First-principles data

According to PBEsol, the band of the bend of OH bonded to Hf and Si (one mode per cell) at the reacting site after the step Si-O-H* + HfCl4 → Si-O-HfCl3* + HCl (earlier: SiCl4 binds at O-H and loses Cl as HCl, then H2O replaces the grafted group's Cl with OH, releasing HCl (three times)) on α-cristobalite SiO$_2$(101) with a single-silanol density of 4.9 nm⁻² (1.6 nm² per periodic cell) (remark: not checked against measurements; the product may have lower forms; rough, from few k-points) has an infrared intensity per cell, sum of the two in-plane polarizations of 29 km/mol.
At the RPBE//r²SCAN+rVV10 level, the reaction In(CH3)3(g) → In(CH3)2* + CH3* (dissociative adsorption) at the two atoms of one dimer (bare As and bare As) on clean InAs(001)-β2(2×4) (the dimer is a top one, 2.96 nm² cell) (remark: r2SCAN+rVV10 missed its lab check on barriers; a barrierless path may exist) shows an E$_a$ (relative to the adsorbed state) of 1.08 eV, a transition state energy with respect to the isolated reactants of 1.21 eV, an activation energy of the reverse reaction of 1.78 eV and a ΔE‡_overall, largest rise from any state to a subsequent one of 1.21 eV.
According to r²SCAN+rVV10, a free-standing cubic (P$\bar{4}$3m) ZrO$_2$(111) slab with 5 cation layers (with -4.5% biaxial strain applied, bare faces, no symmetry breaking allowed) (remark: not checked against measurements; keeps its phase only while its symmetry is held) has a surface stress component parallel to the 6.89 Å lattice vector (positive = tensile) of 4.99 N/m, a surface stress in the in-plane direction orthogonal to the 6.89 Å edge of the surface cell (positive values tensile) of 4.97 N/m and a magnitude of the shear component of the surface stress along the 6.89 Å axis of 0.01 N/m.
According to ωB97X-D3(BJ), the abstraction Si(OCH$_3$)$_4$(g) + NH$_2$(g) → Si(OCH$_2$)(OCH$_3$)$_3$(g) + NH$_3$(g) has a ΔS of reaction at 1 bar and 298 K of 13.5 J/(mol K) and a zero-point vibrational energy contribution to the heat of reaction of 2.3 kJ/mol.
At the DD-r²SCAN level, a W$_{In}$-F$_{i}$ pair in InGaZnO$_4$ [P2/m, monoclinic] (cation-ordered model, 6-fold O-coordinated In site, mean neighbour distance 2.19 Å, spin moment 0 μB at charge +2 and 1 μB at charge +1, higher-energy local minimum at charge +1) (remark: such barriers missed their lab check, and real ones can be far lower) shows an activation barrier for capture of an electron at charge +2, Marcus model of 0.00 eV, a classical thermal barrier for hole capture from the 1D configuration-coordinate model, starting charge state +1 of 0.81 eV and a Marcus-theory energy barrier to hole capture, initial charge +1 of 0.59 eV.
According to r²SCAN+rVV10, the ligand transfer F* + Ga(NMe2)3 → NMe2* + GaF(NMe2)2, which hands NMe2 to a top Al atom (originally bonded to 2 O and 2 F) on amorphous Al$_2$O$_3$ film surface carrying 7.2 fluorine atoms per nm² (1.11 nm² slab cell) (remark: one patch of a glass that a learned potential made; the surface is metastable, as it has a lower form) has a d(N–Al) of the new bond in the product of 1.76 Å.
At the r²SCAN molecular dynamics level, the recoil ejection of GeCl from the surface of Si$_{0.5}$Ge$_{0.5}$(100)-(2×1):Cl surface with one Cl bonded to each dimer atom (kick 50° from the outward normal at a random open azimuth to the group GeCl as a whole, which has 2 Ge-Ge and 1 Ge-Si bonds to the surface and whose Ge lies 2.05 Å below the highest atom, 1.22 nm² cell at 0 K, one trajectory after a recoil of 8.153 eV) shows a sum of the sphere-projected local magnetic moments on the GeCl at 22.01 fs of 0.00 Bohr magnetons, a sum of the sphere-projected local magnetic moments on the GeCl at 48.74 fs of 0.00 Bohr magnetons, a sum of the sphere-projected local magnetic moments on the GeCl at 77.84 fs of 0.14 Bohr magnetons, a sum of the sphere-projected local magnetic moments on the GeCl at 111.41 fs of 0.13 Bohr magnetons, a sum of the sphere-projected local magnetic moments on the GeCl at 149.15 fs of 0.09 Bohr magnetons and a sum of the sphere-projected local magnetic moments on the GeCl at 180.83 fs of 0.06 Bohr magnetons.
At the HSE06 at r²SCAN's lattice level, phosphorus incorporated on the silicon sublattice paired with vanadium incorporated on the silicon sublattice in 4H-SiC (4H, q = 0, C1 defect symmetry) shows an average P–C bond length over 3 bonds to the defect P of 1.803 Å.